[r²SCAN+rVV10] orthorhombic ordered In₀.₂₅Ga₀.₅Al₀.₂₅As (No. 31): compression modulus = 71 GPa
[DFT (r2SCAN)] cubic LiMgCuAl (No. 216): compression modulus = 71 GPa
[r²SCAN+rVV10] BiAl2Te4 (P4/nnc): compression modulus = 22 GPa
[r²SCAN+D4] tetragonal Nb₅S₂ (No. 139): compression modulus = 102 GPa
[r²SCAN+rVV10] orthorhombic CsNi₂₀Sn₄Te₈ (No. 65): compression modulus = 25 GPa
[DFT (r2SCAN)] KRh3O6 (P63/m): compression modulus = 59 GPa
[DFT (r2SCAN)] orthorhombic RbAgCuTaS₄ (No. 40): compression modulus = 19 GPa
[DFT (r2SCAN)] LaZr4SbN2 (Cmcm): compression modulus = 120 GPa
[r²SCAN+rVV10] trigonal K₂SrO₂ (No. 164): compression modulus = 33 GPa
[r²SCAN+D4] orthorhombic germanium(II) fluoride (No. 62): compression modulus = 18 GPa
[r²SCAN+U] rhombohedral Ni₅SiO₇ (No. 160): compression modulus = 203 GPa
[r²SCAN+rVV10] monoclinic VS₃ (No. 11): compression modulus = 43 GPa
[DFT (r2SCAN)] trigonal ZrSi₂O₆ (No. 162): compression modulus = 267 GPa
[DFT (r2SCAN)] trigonal Zr₄Pt₂C₃ (No. 164): compression modulus = 194 GPa
[r²SCAN+rVV10] monoclinic CuHg₆Zn₈CmSe₈S₈ (No. 8): compression modulus = 64 GPa
[r²SCAN+rVV10] hexagonal Cs₂KIn₄B₄N₄ (No. 187): compression modulus = 41 GPa